Simulation summary

With r2SCAN+rVV10 with HSE06 band edges, we obtain for Si-site Al in tetragonal Ba13Sn8Si6As22 (space group I-42m, no. 121) (crystallographic site 8i, (x, y, z) = (0.08, 0.08, 0.6)) a (0/1−) charge transition level above the VBM of 0.03 eV and a (0/1−) charge transition level below the CBM of 1.15 eV.

With r2SCAN with HSE06 band edges, we obtain for As-site Si in trigonal PbAs2O6 (space group P-31m, no. 162) (remark: further charges may be stable) a (0/1−) charge transition level above the VBM of 0.20 eV and a (0/1−) charge transition level below the CBM of 3.66 eV.

With r2SCAN+rVV10 with HSE06 band edges, we obtain for Se-site N in delta-GaSe (space group P6_3mc, no. 186) (Wyck. 2b, frac. coords. 1/3 2/3 0.61) a (0/1−) charge transition level above the VBM of 0.13 eV and a (0/1−) charge transition level below the CBM of 1.73 eV.

With r2SCAN with HSE06 band edges, we obtain for Al on Si's site in Ag2MgSiS4 (space group I-4) a (0/1−) charge transition level above the VBM of 0.28 eV and a (0/1−) charge transition level below the CBM of 2.65 eV.

With hybrid DFT (HSE06), we obtain for Cu vacancy in Cu3POSe3 (space group Cm) (site 4b at 0.17 0.28 0.59) a (0/1−) charge transition level above the VBM of 0.06 eV and a (0/1−) charge transition level below the CBM of 1.21 eV.

Calculations on Se-site Sb in 2H-WSe2 with r2SCAN+rVV10 with HSE06 band edges yield a (0/1−) charge transition level above the VBM of 0.09 eV and a (0/1−) charge transition level below the CBM of 1.41 eV.

Calculations on Mg on La's site in Ca4LaO(BO3)3 (space group Cm) with r2SCAN with HSE06 band edges yield a (0/1−) charge transition level above the VBM of 1.46 eV and a (0/1−) charge transition level below the CBM of 4.60 eV.

With hybrid DFT (HSE06), we obtain for a Mg-on-Ga antisite in tetragonal MgGa2SnAs4 (space group I-42m, no. 121) a (0/1−) charge transition level above the VBM of 0.03 eV and a (0/1−) charge transition level below the CBM of 1.14 eV.

With hybrid DFT (HSE06), we obtain for Sc-site Mg in orthorhombic ScInS3 (space group Cmc2_1, no. 36) a (1+/1−) charge transition level above the VBM of 0.30 eV and a (1+/1−) charge transition level below the CBM of 2.38 eV.

With DFT (r2SCAN), we obtain for the H–Te complex (H_i–Te_Sb) in zinc blende GaSb (space group F-43m, no. 216) (remark: the host may rearrange around Te_Sb–H_i(0); at or just beyond a band edge in HSE06) a (2+/0) charge transition level above the VBM of -0.19 eV.

With hybrid DFT (HSE06), we obtain for Cu at an interstitial site in post-aragonite BaCO3 (remark: further charges may be stable) a (2+/1+) charge transition level above the VBM of 1.09 eV, a (2+/1+) charge transition level below the CBM of 5.38 eV, a (1+/1−) charge transition level above the VBM of 4.56 eV and a (1+/1−) charge transition level below the CBM of 1.92 eV.

With hybrid DFT (HSE06), we obtain for Ca-site Gd in monoclinic BaCa5Te6 (space group C2/m, no. 12) (4h site at (0, 0.16, 0.5)) (remark: further charges may be stable; 4f levels left out) a (1+/0) charge transition level above the VBM of 2.22 eV and a (1+/0) charge transition level below the CBM of 0.04 eV.

Calculations on Mg on Al's site next to interstitial H in wurtzite AlN (space group P63mc) with DFT (r2SCAN) yield a (1+/0) charge transition level above the VBM of -0.20 eV and a (0/2−) charge transition level above the VBM of 3.39 eV.

Calculations on Zn-site Al in ilmenite-type ZnTiO3 with r2SCAN with HSE06 band edges (remark: further charges may be stable) yield a (1+/0) charge transition level above the VBM of 4.07 eV and a (1+/0) charge transition level below the CBM of 0.70 eV.

With r2SCAN with HSE06 band edges, we obtain for Ba on Ag's site in BaAgScS3 (space group Pnma) a (1+/0) charge transition level above the VBM of 1.84 eV and a (1+/0) charge transition level below the CBM of 0.04 eV.

Calculations on a S vacancy in monoclinic SrB2S4 (space group P2_1/c, no. 14) (Wyckoff position 4e at (0.37, 0.6, 0.83)) with hybrid DFT (HSE06) (remark: further charges may be stable) yield a (2+/0) charge transition level above the VBM of 1.66 eV, a (2+/0) charge transition level below the CBM of 2.17 eV, a (0/1−) charge transition level above the VBM of 2.46 eV, a (0/1−) charge transition level below the CBM of 1.37 eV, a (1−/2−) charge transition level above the VBM of 3.53 eV and a (1−/2−) charge transition level below the CBM of 0.29 eV.

With DD-RSH-CAM, we obtain for Ho on Na's site in Na2LuMoO4(PO4) (space group Ibca) (remark: 4f levels left out) a (2+/1+) charge transition level above the VBM of 5.54 eV, a (2+/1+) charge transition level below the CBM of 2.66 eV, a (1+/0) charge transition level above the VBM of 6.10 eV and a (1+/0) charge transition level below the CBM of 2.09 eV.

With hybrid DFT (HSE06), we obtain for O-site N in orthorhombic Mg3HgO4 (space group Cmmm, no. 65) (4h site at (0.22, 0, 0.5)) a (1+/0) charge transition level above the VBM of 0.60 eV, a (1+/0) charge transition level below the CBM of 1.54 eV, a (0/1−) charge transition level above the VBM of 1.00 eV and a (0/1−) charge transition level below the CBM of 1.14 eV.

With hybrid DFT (HSE06), we obtain for S-site N in tetragonal AgGaGeS4 (space group I-4, no. 82) a (0/1−) charge transition level above the VBM of 1.00 eV and a (0/1−) charge transition level below the CBM of 2.07 eV.

Calculations on K on B's site in h-BN (space group P63/mmc) with DD-RSH-CAM yield a (1+/0) charge transition level above the VBM of 1.53 eV, a (1+/0) charge transition level below the CBM of 5.21 eV, a (0/1−) charge transition level above the VBM of 3.08 eV, a (0/1−) charge transition level below the CBM of 3.66 eV, a (1−/2−) charge transition level above the VBM of 4.41 eV and a (1−/2−) charge transition level below the CBM of 2.33 eV.

With r2SCAN with HSE06 band edges, we obtain for a Sb-on-Bi antisite in monoclinic Ba2BiSbO6 (remark: further charges may be stable) a (2+/0) charge transition level above the VBM of 1.56 eV and a (2+/0) charge transition level below the CBM of 1.25 eV.

Calculations on the In–F complex (In_Hf–F_O) in baddeleyite-type HfO2 with DFT (r2SCAN) yield a (0/2−) charge transition level above the VBM of 4.46 eV.

With r2SCAN+rVV10 with HSE06 band edges, we obtain for C on O's site in beta-V2O5 (space group P21/m) (site 2e at 0.68 0.25 0.0) a (4+/3+) charge transition level above the VBM of 0.86 eV and a (4+/3+) charge transition level below the CBM of 2.03 eV.

Calculations on interstitial S in monoclinic KSnPS4 (space group P2_1/c, no. 14) with hybrid DFT (HSE06) yield a (0/2−) charge transition level above the VBM of 1.93 eV and a (0/2−) charge transition level below the CBM of 0.63 eV.

Calculations on F on Te's site in rock-salt PbTe (space group Fm-3m) with r2SCAN+rVV10 with HSE06 band edges yield a (1+/1−) charge transition level above the VBM of 0.88 eV and a (1+/1−) charge transition level below the CBM of 0.27 eV.

Calculations on an O vacancy in rhombohedral Ba6SnNb4O18 (space group R-3m, no. 166) (18h site at (0.16, 0.84, 0.53)) with hybrid DFT (HSE06) (remark: further charges may be stable) yield a (2+/1+) charge transition level above the VBM of 3.57 eV, a (2+/1+) charge transition level below the CBM of 1.20 eV, a (1+/0) charge transition level above the VBM of 4.12 eV and a (1+/0) charge transition level below the CBM of 0.65 eV.

Calculations on O-site Cl in tetragonal Ba2ScO3F (space group I4mm, no. 107) (on the 2a site, fractional coordinates 0, 0, 0.48) with hybrid DFT (HSE06) (remark: further charges may be stable) yield a (1+/0) charge transition level above the VBM of 5.01 eV and a (1+/0) charge transition level below the CBM of 0.02 eV.

Calculations on Cl-site Se in monoclinic ICl3 (space group P2_1/c, no. 14) (Wyckoff position 4e at (0.29, 0.08, 0.32)) with hybrid DFT (HSE06) yield a (1+/0) charge transition level above the VBM of 1.13 eV, a (1+/0) charge transition level below the CBM of 1.76 eV, a (0/1−) charge transition level above the VBM of 1.62 eV and a (0/1−) charge transition level below the CBM of 1.27 eV.

With hybrid DFT (HSE06), we obtain for N-site O in orthorhombic InGaN2 (space group Pmc2_1, no. 26) (2b site (0.5, 0.36, 0.14)) a (1+/0) charge transition level above the VBM of 1.57 eV and a (1+/0) charge transition level below the CBM of 0.01 eV.

Calculations on Ga-site Cr in Rh2O3(II)-type Ga2O3 with r2SCAN with HSE06 band edges yield a (3+/2+) charge transition level above the VBM of 0.80 eV, a (3+/2+) charge transition level below the CBM of 3.50 eV, a (2+/1+) charge transition level above the VBM of 1.28 eV, a (2+/1+) charge transition level below the CBM of 3.01 eV, a (1+/0) charge transition level above the VBM of 1.90 eV and a (1+/0) charge transition level below the CBM of 2.39 eV.

With r2SCAN+rVV10 with HSE06 band edges, we obtain for a S vacancy in orthorhombic Cd3SeS2 (space group Fdd2, no. 43) (on the 8a site, fractional coordinates 0, 0, 0.13) (remark: further charges may be stable) a (2+/0) charge transition level above the VBM of 0.98 eV and a (2+/0) charge transition level below the CBM of 0.91 eV.

With r2SCAN with HSE06 band edges, we obtain for Sr-site Li in monoclinic SrCa5S6 (space group C2/m, no. 12) a (0/1−) charge transition level above the VBM of 0.46 eV and a (0/1−) charge transition level below the CBM of 2.97 eV.